In3Ga5As7Sb in Pm | PET-OMat-S (machine-learned potential) | average volume per atom 27 A^3/atom